Calculated properties

- wurtzite-type AlN with strontium substituted on 12.5% and germanium on 12.5% of the cation sites, stress-free, one quasi-random Al36Sr6Ge6N48 cell, single domain: HSE06 (remark: not checked against measurements) stiffness tensor element c11 304 GPa, stiffness tensor element c12 126 GPa, stiffness tensor element c13 99 GPa, stiffness tensor element c33 308 GPa, stiffness tensor element c44 89 GPa
- Sc-doped wurtzite GaN with Sc on 33.3% of cation sites, stress-free, one quasi-random Ga32Sc16N48 cell, single domain: r²SCAN+rVV10 (remark: not checked against measurements) stiffness tensor element c11 287 GPa, stiffness tensor element c12 143 GPa, stiffness tensor element c13 125 GPa, stiffness tensor element c33 234 GPa, stiffness tensor element c44 78 GPa
- Ge-substituted wurtzite GaN (cation-site fraction 6.25%) with compensating cation vacancies (cation-site fraction 2.08%), stress-free, one quasi-random Ga44Ge3N48 cell, single domain: r²SCAN+rVV10 (remark: not checked against measurements) stiffness tensor element c11 350 GPa, stiffness tensor element c12 130 GPa, stiffness tensor element c13 94 GPa, stiffness tensor element c33 387 GPa, stiffness tensor element c44 94 GPa
- ZrO2 in the polar orthorhombic Pca2_1 phase, (111) film at -3% biaxial strain, single domain, axis 1 the long one and 3 along the polarization as counted from fluorite: LDA (remark: not checked against measurements) stiffness tensor element c11 460 GPa, stiffness tensor element c22 408 GPa, stiffness tensor element c33 347 GPa, stiffness tensor element c23 136 GPa, stiffness tensor element c13 155 GPa, stiffness tensor element c12 210 GPa
- La-substituted polar orthorhombic ZrO2 with La on 12.5% of cation sites and 3.12% of the O sites vacant to compensate it, (001) film at 0% biaxial strain, one quasi-random Zr28La4O62 cell, single domain, axis 1 the long one and 3 along the polarization as counted from fluorite: r²SCAN (remark: not checked against measurements; the polar phase is strongly distorted) stiffness tensor element c11 277 GPa, stiffness tensor element c22 364 GPa, stiffness tensor element c33 354 GPa, stiffness tensor element c23 129 GPa, stiffness tensor element c13 88 GPa, stiffness tensor element c12 111 GPa
- Pca2₁ ZrO2 with Sc on 6.25% and Nb on 6.25% of the cation sites, stress-free, one quasi-random Zr28Sc2Nb2O64 cell, single domain, axis 1 the long one and 3 along the polarization as counted from fluorite: r²SCAN (remark: not checked against measurements) stiffness tensor element c11 335 GPa, stiffness tensor element c22 380 GPa, stiffness tensor element c33 375 GPa, stiffness tensor element c23 123 GPa, stiffness tensor element c13 94 GPa, stiffness tensor element c12 126 GPa
- La-substituted polar orthorhombic ZrO2 with La on 6.25% of cation sites and 1.56% of the O sites vacant to compensate it, (001) film at 0% biaxial strain, one quasi-random Zr30La2O63 cell, single domain, axis 1 the long one and 3 along the polarization as counted from fluorite: r²SCAN+rVV10 (remark: not checked against measurements) stiffness tensor element c11 340 GPa, stiffness tensor element c22 352 GPa, stiffness tensor element c33 352 GPa, stiffness tensor element c23 120 GPa, stiffness tensor element c13 106 GPa, stiffness tensor element c12 133 GPa
- wurtzite AlN with Be on 12.5% of the cation sites and compensating vacancies on 4.17% of the N sites, stress-free, one quasi-random Al42Be6N46 cell, single domain: HSE06 (remark: not checked against measurements) stiffness tensor element c11 368 GPa, stiffness tensor element c12 132 GPa, stiffness tensor element c13 105 GPa, stiffness tensor element c33 343 GPa, stiffness tensor element c44 111 GPa
- wurtzite ZnO with 6.25% uncompensated vacancies on the oxygen sublattice, stress-free, Zn48O45 cell, single domain: r²SCAN (remark: not checked against measurements) stiffness tensor element c11 196 GPa, stiffness tensor element c12 111 GPa, stiffness tensor element c13 95 GPa, stiffness tensor element c33 200 GPa, stiffness tensor element c44 40 GPa
- B-doped wurtzite GaN with B on 4.17% of cation sites, (0001) film at +2% biaxial strain, one quasi-random Ga46B2N48 cell, single domain: GGA-PBEsol (remark: not checked against measurements) stiffness tensor element c11 317 GPa, stiffness tensor element c12 99 GPa, stiffness tensor element c13 87 GPa, stiffness tensor element c33 354 GPa, stiffness tensor element c44 97 GPa
- Gd-substituted polar orthorhombic HfO2 with Gd on 6.25% of cation sites and 1.56% of the O sites vacant to compensate it, (111) film at 0% biaxial strain, one quasi-random Hf30Gd2O63 cell, single domain, axis 1 the long one and 3 along the polarization as counted from fluorite: r²SCAN (remark: not checked against measurements) stiffness tensor element c11 362 GPa, stiffness tensor element c22 392 GPa, stiffness tensor element c33 390 GPa, stiffness tensor element c23 128 GPa, stiffness tensor element c13 108 GPa, stiffness tensor element c12 141 GPa
- polar o-ZrO2 with 6.25% of the cations replaced by Ce, (001) film at 0% biaxial strain, one quasi-random Zr30Ce2O64 cell, single domain, axis 1 the long one and 3 along the polarization as counted from fluorite: GGA-PBEsol (remark: not checked against measurements) stiffness tensor element c11 352 GPa, stiffness tensor element c22 370 GPa, stiffness tensor element c33 359 GPa, stiffness tensor element c23 128 GPa, stiffness tensor element c13 114 GPa, stiffness tensor element c12 145 GPa
- polar orthorhombic (Pca21) ZrO2 with Al on 12.5% of the cation sites and F on 6.25% of the anion sites, stress-free, one quasi-random Zr28Al4O60F4 cell, single domain, axis 1 the long one and 3 along the polarization as counted from fluorite: r²SCAN+rVV10 (remark: not checked against measurements; the polar phase is strongly distorted; a more distorted form of the stress-free polar phase is lower) stiffness tensor element c11 253 GPa, stiffness tensor element c22 372 GPa, stiffness tensor element c33 359 GPa, stiffness tensor element c23 138 GPa, stiffness tensor element c13 71 GPa, stiffness tensor element c12 115 GPa
- wurtzite-type GaN with calcium substituted on 12.5% and zirconium on 12.5% of the cation sites, stress-free, one quasi-random Ga36Ca6Zr6N48 cell, single domain: GGA-PBEsol (remark: not checked against measurements) stiffness tensor element c11 254 GPa, stiffness tensor element c12 125 GPa, stiffness tensor element c13 106 GPa, stiffness tensor element c33 231 GPa, stiffness tensor element c44 68 GPa
- Lu-doped wurtzite AlN with Lu on 33.3% of cation sites, (0001) film at +1% biaxial strain, one quasi-random Al32Lu16N48 cell, single domain: GGA-PBEsol (remark: not checked against measurements) stiffness tensor element c11 262 GPa, stiffness tensor element c12 130 GPa, stiffness tensor element c13 123 GPa, stiffness tensor element c33 191 GPa, stiffness tensor element c44 91 GPa
- Si-substituted wurtzite Al0.75Sc0.25N (cation-site fraction 6.25%) with compensating cation vacancies (cation-site fraction 2.08%), stress-free, one quasi-random Al32Sc12Si3N48 cell, single domain: r²SCAN+rVV10 (remark: not checked against measurements) stiffness tensor element c11 324 GPa, stiffness tensor element c12 145 GPa, stiffness tensor element c13 119 GPa, stiffness tensor element c33 241 GPa, stiffness tensor element c44 101 GPa